* FrPbF<sub>3</sub> [R3m]: HSE06 with spin-orbit coupling share of the conduction edge's spins on one axis in HSE06 50 %, spin splitting at the conduction edge in HSE06 271 meV, band gap with spin-orbit coupling in HSE06 3.23 eV, share of the valence edge's spins on one axis in HSE06 50 %, spin splitting at the valence edge in HSE06 31 meV, linear coefficient of the valence edge's spin splitting in HSE06 0.49 eV Å